First-principles data

Within r²SCAN, Cu2In3 intermetallic (space group P-3m1) is found to have a DOS within ~0.4 eV of EF of 0.333 states/eV per atom.
A neutral missing hafnium atom in HfVCo4 intermetallic (space group F-43m) (24-atom supercell, referenced to the pure elements) was studied in PBEsol, where its energy of formation equals 3.4 eV.
Lithium replacing magnesium (site 2 of 3) in ordered BaMg2In0.5Ga1.5 (space group P-4m2) (1-in-16 replacement) was studied in PBEsol, where its DOS within ~0.4 eV of EF equals 0.664 states/eV per atom.
Within HSE06+D3(BJ), an isolated sheet of Sn3TaS4Se4 (space group Pm) (1 monolayer) (remark: doubtful) is found to have a DOS within ~0.2 eV of EF of 0.192 states/eV per atom.
Within r2SCAN+D3(BJ), Bi substituting for Pt (site 2 of 2) in VPt3Te8 (space group P-3m1) (1 in 9) is found to have a DOS within ~0.4 eV of EF of 0.464 states/eV per atom, a spin polarization P close to the Fermi level of 38.78 %, a total magnetization of the cell of 5.264 μ_B and a maximum site-projected spin moment of 2.138 μ_B.
Within HSE06, the (001) surface plane of Pt2Ni5Ga2 intermetallic (space group C2/m) (11.0 Å thick film) (remark: doubtful: it includes the strain energy of another functional's geometry) is found to have an E_surf of 1.7 J/m2.
Within PBEsol, the (100) surface plane of Sc2Cu2Sn intermetallic (space group P4/mbm) (10.6 Å thick film) is found to have a work function φ of 3.6 eV.
Within HSE06, Au substituting for Zr in Ruddlesden-Popper Ba2ZrO4 (space group I4/mmm) (1 in 5) (remark: doubtful: it includes the strain energy of another functional's geometry) is found to have a substitution energy E_sub of 12.0 eV.